Computed values

According to rev-vdW-DF2, SiH2F/C54-TiSi2(131) (Si/Ti-terminated, axis convention a < b < c) (remark: this method missed its lab check) has a formation energy (against HF(g), SiH4(g) and H2(g)) of -2.69 eV.
According to CCSD(T)//ωB97X-D3(BJ), the gas-phase protolysis ZrCl4 + H2O2 → Zr(OOH)Cl3 + HCl (remark: the same calculation in ωB97M-V missed its lab check on activation energies; the saddle lies below the separated products; its basis overbinds saddles with such heavy atoms, so the barrier is probably too low) has an activation enthalpy at 298 K (from separated reactants, singlet path) of -8.1 kJ/mol.
According to r2SCAN ΔSCF on r2SCAN+rVV10 geometries, a C atom (bonded to 3 H and F) of intact adsorbed CH3F on amorphous Al2O3 surface with OH at an areal density of 7.2 nm⁻² (adsorbate coverage of 0.90 per nm²) (remark: not checked against measurements; one small patch, and a learned potential made the glass; the surface is metastable, as it has a lower form) has an initial-state part of the C 1s shift (relative to C bonded to 3 H and F in gaseous CH3F) of 0.82 eV.
At the rev-vdW-DF2 level, the reaction CH3F* → CH3* + F* on Cu(111) (remark: not checked against measurements) shows a reaction energy (each species adsorbed separately) of -0.28 eV.
According to r2SCAN ΔSCF, an O atom (neighbours Zn at 1.87 Å (which has 4 O), Zn at 1.94 Å (5 O), Zn at 2.01 Å (5 O), Ga at 2.06 Å (4 O); 3.72 Å from the defect) at interstitial H (charge -1; as H on metal; nearest metals Ga at 1.7 Å, In at 2.3 Å, Ga at 2.5 Å, Ga at 2.6 Å and Zn at 3.1 Å) in amorphous InGaZnO4 (cooled at 270 K/ps) (remark: not checked against measurements; a learned potential made the glass; usually not the lowest form at this charge; without the cell's charged background, about 0.2 eV higher per unit of positive charge) has a core-level O 1s binding-energy shift (relative to its element's mean in the defect-free film) of -0.11 eV.
At the ωB97M-V without VV10//ωB97X-D3(BJ) level, gaseous CoI(CO)2 (name: dicarbonyliodocobalt) (remark: not checked against measurements) shows a mean static electronic polarizability of 14.4 Å³.
According to B3LYP-D4/C-PCM with no outer waters, aqueous [Sb(C5H7O2)(OH)2] (seesaw, singlet, ligand bound by 2 carbonyl O; ligand, in any protonation state: acetylacetonate) has a O-H bond length of the most positive H of 0.972 Å, a zero-point energy of 358.6 kJ/mol and a coordination number of Sb of 4.
According to DD-RSH-CAM, Ti at an interstitial site (Ti_i) in α-tin(II) oxide (P4/nmm) (remark: an unsure finite-size correction; a lower state may be missing; unreliable, as a larger cell changes the relaxation energy greatly; this method missed its lab check on levels) has a mean phonon energy (hole capture at charge +1) of 41 meV.
According to ωB97M-V//ωB97X-D3(BJ), gaseous Mo(iPrCp)2 (name: bis(isopropylcyclopentadienyl)molybdenum) (remark: not checked against measurements) has a vertical electron affinity of 0.36 eV, an adiabatic electron affinity of 0.51 eV and an anion vertical detachment energy of 0.63 eV.
According to ωB97M-V//ωB97X-D3(BJ), gaseous CH3CHNC(N(CH3)2)NHCH(CH3)2 (remark: not checked against measurements) has an adiabatic electron affinity of 0.00 eV.
At the ωB97X-D3(BJ) level, gaseous MnI(CO)5 (name: pentacarbonyliodomanganese) shows a zero-point energy of 1.211 eV.
According to r2SCAN+rVV10//rev-vdW-DF2, (CH3)2NNH2 adsorbed on the Ru (0001) facet (remark: the same calculation in rev-vdW-DF2 missed its lab check on binding energies) has a harmonic free energy of adsorption at 10 Pa (200 °C) of -0.68 eV, a harmonic free energy of adsorption at 10 Pa (300 °C) of -0.41 eV and a harmonic free energy of adsorption at 10 Pa (400 °C) of -0.14 eV.
According to PBEsol, Ge-doped m-ZrO2 (P21/c), 12.5 cat% Ge (fully relaxed Zr28Ge4O64 supercell, one special quasi-random structure) has a mean static permittivity (at fixed strain) of 20.6, a lowest principal static permittivity (at fixed strain) of 17.7, a middle principal static permittivity (at fixed strain) of 21.0 and a highest principal static permittivity (at fixed strain) of 23.3.
At the r2SCAN on HSE06 geometries level, a gallium–phosphorus divacancy (V_Ga–V_P) in GaP (gallium monophosphide) (charge +2, spin 1, about Cs symmetry, nucleus: P with 4 Ga at 2.36 to 2.37 Å, 7.63 Å from the atom with the most spin, mean of 2 alike) shows a net spin on the atom (in its Voronoi cell) of 0.035 electrons.
At the scalar-relativistic r2SCAN level, an isolated pair of neutral O and Tc atoms (lowest electronic state found, spin-unrestricted) shows an expectation value of S² (0.45 Å apart) of 0.76, an expectation value of S² (0.5 Å apart) of 0.75, an expectation value of S² (0.6 Å apart) of 0.75, an expectation value of S² (0.7 Å apart) of 0.75, an expectation value of S² (0.8 Å apart) of 0.75 and an expectation value of S² (0.9 Å apart) of 0.75.
At the HISS level, a Ca-for-Ga substitution (Ca_Ga) in GaN (gallium mononitride) (N↑ − N↓ equivalent to 1 μB at q = 0 and 0 μB at q = -1) (remark: from an extrapolated curve; such barriers missed their lab check, and real ones can be far lower) shows a classical capture barrier from the configuration-coordinate curves (hole capture at charge -1) of 0.01 eV.
According to rev-vdW-DF2, HMe-amd adsorbed on Sc/Si-terminated ScSi(010) (axes c < a < b) (HMe-amd: N,N'-dimethylacetamidine) (remark: the program warned about an electronic state) has a zero-point energy change on adsorption of -0.01 eV, a net Bader charge on the adsorbate of -1.11 e, a work function change on adsorption (one adsorbate per 1.16 nm²) of 0.07 eV and a highest harmonic wavenumber of the adsorbate of 3311 cm-1.
According to harmonic transition-state theory on r2SCAN+rVV10//rev-vdW-DF2, the reaction Mo(PhEt)2* + O* → Mo(cyclo[C(CHCH3)CHCHCHCHCH])(PhEt)* + OH* on Mo(110) (PhEt: ethylbenzene) (remark: the same calculation in rev-vdW-DF2 missed its lab check on barriers) has a log10 of the forward rate constant in s⁻¹ (200 °C, per site at unit coverages) of -0.5, a log10 of the forward rate constant in s⁻¹ (300 °C, per site at unit coverages) of 1.9, a log10 of the forward rate constant in s⁻¹ (400 °C, per site at unit coverages) of 3.6 and a log10 of the backward rate constant in s⁻¹ (300 °C, per site at unit coverages) of -22.2.
At the r2SCAN-D4//ωB97X-D3(BJ) level, the SnCl2(NH2) + Cl⁻ channel of DEA to gaseous SnCl3(NH2) (remark: not checked against measurements) shows a thermochemical threshold energy at 0 K of -0.10 eV.
At the r²SCAN level, SiGe (F-43m) with Sn on 3.12% of the Si sites (7.3×10²⁰ cm⁻³) (ordered alloy, periodic array of neutral dopants, at the undoped r2SCAN lattice, no spin-orbit coupling) (remark: not checked against measurements) shows a dopant scattering potential for electrons (rms matrix element times cell volume, between states 0.57 Å⁻¹ apart and 0.04 eV from the band edge) of 21 eV Å³.
According to PBEsol on HSE06 geometries, a Sn–Zn defect pair (Sn_Si–Zn_Si) in Si (elemental silicon) (charge -1, spin 1/2, about C3v symmetry, nucleus: Sn with 3 Si at 2.53 to 2.54 Å and 1 Zn at 2.66 Å, part of the defect and with the most spin) (remark: the isotropic part lacks core polarization) has an isotropic ¹¹⁹Sn hyperfine coupling a of -1228 MHz and an axial ¹¹⁹Sn hyperfine coupling b (A∥ = a + 2b) of -242 MHz.
According to HSE06, an O vacancy in amorphous In-Ga oxide (In:Ga = 3:1) (180-atom sample no. 1, Fermi level at the conduction band minimum, against ½O2) (remark: a learned potential made the glass; not checked against measurements) has a formation energy at the most stable site (charge +2) of 1.46 eV.
According to RPBE, the Σ27 (552)[1-10] symmetric tilt grain boundary in CsCl-type NiAl (remark: not checked against measurements) has a grain boundary energy of 1.152 J/m².
At the PBEsol level, orthorhombic Pca2_1 HfO2 doped with Sn on 3.12% of the cation sites, with uncompensated vacancies on 3.12% of the O sites (no applied stress, one quasirandom Hf31SnO62 supercell, single-domain homogeneous reversal by way of the T phase (P4_2/nmc)) (remark: the same calculation in r2SCAN+rVV10 missed its lab check; real films switch at far lower fields) shows an intrinsic coercive field from the path's steepest slope (forward) of 13.7 MV/cm and an intrinsic coercive field from the path's steepest slope (backward) of 13.6 MV/cm.
According to r2SCAN+rVV10, the band of the Al-N stretch of NH2 bonded to Al (mixed with the motion of the slab's own bonds; 2 modes per cell) at the reacting site before the step N-H* + Hf(NEtMe)4 → N-Hf(NEtMe)3* + HNEtMe on (10-10) surface of AlN with one NH2 group bonded to each outermost aluminum and one hydrogen atom to each outermost nitrogen (0.9 nm² surface cell) has a mean length of the stretching bonds of 1.829 Å, a Cartesian force constant between the bond's two atoms (along the bond) of 15.4 eV/Å² and a share of the named motion in the band of 71 %.
At the r2SCAN with semicore states level, a Zn atom (bonded to 4 O at 1.95 to 2.07 Å) in a-In–Ga–Zn–O with cation ratio In:Ga:Zn = 1:3:2 (undefected host, quenched structure no. 2) (remark: such values missed their lab check; a learned potential made the glass) shows a quadrupole coupling C_Q of ⁶⁷Zn of 17.8 MHz.
At the r2SCAN on r2SCAN+rVV10 geometries level, a Cl atom (bonded to Si, and to Ir of the surface) of intact adsorbed Si2Cl6 on Ir(111), with a quarter layer of O in fcc hollows (2×2) (coverage 0.98 per nm²) (remark: at best metastable, as a reacted form is lower) shows a Bader charge of Cl (ground state) of -0.68 e, a Bader charge of Cl (with the core hole, counting its charge) of -0.07 e and an adsorbate's gain of Bader electrons with the core hole (which overstates the charge transfer) of 0.38.
At the B3LYP-D4/C-PCM with no outer waters level, aqueous [Ni(CHO2)(H2O)5]⁺ (octahedral, triplet, ligand bound by 1 carboxyl O; ligand, in any protonation state: formate) shows a bond length from Ni to the ligand's carboxyl O of 2.044 Å, a shortest bond length from Ni to water of 2.076 Å and a longest bond length from Ni to water of 2.104 Å.
At the HSE06 level, wurtzite GaN with Be on 8.33% of the cation sites and Sn on 8.33% of the cation sites (stress-free, one quasi-random Ga40Be4Sn4N48 cell) (remark: this method missed its lab check) shows a calculated band gap (counting any defect levels) of 2.64 eV.
According to rev-vdW-DF2, an ordered monolayer of the phosphonic acid C11H25O3P (R-PO(OH)2 → RPO3H* + H*, R = undecyl, H* on a surface anion) on bare (001) surface of the monoclinic polymorph of HfO2 (3.79 molecules/nm², 1 per cell) (remark: this kind of calculation missed its lab check; includes a rearrangement of the surface) has a monolayer thickness (from the uncoated surface's top atom to the molecules', not counting H) of 11.5 Å.
According to PBEsol, monoclinic (P21/c) ZrO2 with Gd on 6.25% of the cation sites, Ce on 3.12% of the cation sites and compensating vacancies on 1.56% of the O sites (stress-free, one quasi-random Zr29Gd2CeO63 cell) (remark: not checked against measurements) has a shortest edge of the pseudocubic cell of 5.160 Å, a middle edge of the pseudocubic cell of 5.234 Å and a longest edge of the pseudocubic cell of 5.314 Å.
According to HSE06, a Mg–N defect pair (Mg_Si–N_O) in alpha-quartz silicon(IV) oxide (charge 0, spin 1/2, about C1 symmetry, nucleus: O with 2 Si at 1.60 to 1.62 Å, 2.76 Å from the atom with the most spin) has a net p spin on the atom (in its PAW sphere) of 0.010 electrons.